Calculated properties

* rhombohedral Cs4La4SSe3Te4 (space group R3m, no. 160): PET-OMAD-S (machine-learned potential) elastic constant C44 17.52 GPa, Γ-point frequency of the computational cell's topmost phonon branch 189.3 cm-1, ΔE_mix vs. R3m LaCsSeTe and R3m LaCsSTe 0.357 meV atom⁻¹, Poisson's ratio (Voigt–Reuss–Hill average) 0.297, speed of sound (longitudinal, polycrystalline) 2.978 km s⁻¹, speed of sound (shear waves, polycrystal) 1.600 km s⁻¹